Crystal, System, Method, Remark, Lower bound on log10(r_uptake on Cu(110) / r_uptake on HfO2) at 150 °C, Lower bound on log10(r_uptake on Cu(110) / r_uptake on HfO2) at 250 °C, Upper limit of the log10 uptake-rate ratio Cu(110)/HfO2 at 150 °C, Upper limit of the log10 uptake-rate ratio Cu(110)/HfO2 at 250 °C
bare Cu(110) versus amorphous HfO2 with 6.7 OH per nm², "initial uptake of tetrakis(dimethylamido)hafnium after the inhibitor butanethiol (100 Pa; a layer with a one-molecule gap in each cell wherever it stays), precursor at 10 Pa", transition-state theory on rev-vdW-DF2//r2SCAN+rVV10 (no better than guessing on published processes), "this method missed its lab check on sticking probabilities; first steps on ideal surfaces, not a film's selectivity; one patch of a glass that a learned potential made; the limits are for a further step that takes 1 s or no time; this approach missed its lab check on selectivity; uptake on Cu(110) is rough; uptake on HfO2 is rough", -28.1, -24.5, -27.0, -21.8